First-principles data

compound  symmetry  system  theory  remark  result
C13H11Br2N2Sb  Cm, #8  biaxially strained by +1.6% in the (001) plane, cell otherwise fixed  DFT (PBEsol)  doubtful  hole conductivity effective mass (directional harmonic mean) 8.030 m_e
Sr2ScNbO6  P4/mcc, #124  -  DFT (PBEsol)  -  total-energy difference E − E(ordered I4/m) 20.69 meV per atom
W3S2Se4  P3m1, #156  ε_[11-20] = +0.5%, uniaxial  rev-vdW-DF2  -  calculated band gap Eg 0.70 eV
VCoGe  Pnma, #62  -  optB88-vdW  doubtful: the average over energy may be far from the value at the Fermi level itself, and can even change the other way  electronic density of states near the Fermi level (within about 0.4 eV) 0.909 states/eV per atom